[DFT-PBE] CdZnSSe (space group Pmm2, #25): formation energy = -0.67 eV per atom
[DFT-r2SCAN] antifluorite Li2Te: lowest optical phonon at the zone centre (negative if imaginary) = 251.7 cm⁻¹
[rigid-ion Morse (force field)] MgO, -2.4% biaxial strain in the (001) plane: energy relative to the unstrained cell = 12.44 meV/atom, mean in-plane stress, positive in tension = -9.262 GPa
[DFT-r2SCAN] Li3Sb (space group P4/mmm, #123): density of states within about 0.2 eV of the Fermi level = 0.449 states/eV per atom, mean Fermi velocity = 5.444 10⁵ m/s
[GFN1-xTB (tight binding)] B7N6Sb (space group I-4m2): density of states within about 0.4 eV of the Fermi level = 0.089 states/eV per atom
[optB86b-vdW] ReVS4 (space group P-3m1): density of states within about 0.4 eV of the Fermi level = 0.718 states/eV per atom, spin polarisation near the Fermi level = -3.98 %, largest spin moment on one atom = 0.459 μB
[MACE-MPA-0 (machine-learned potential)] GeZr2TiO8 (space group P-4m2, #115): formation energy = -2.82 eV per atom
[PET-OMat-S (machine-learned potential)] Pb2SbVO6 (space group P4/mmm, #123): volume = 13.3 Å³ per atom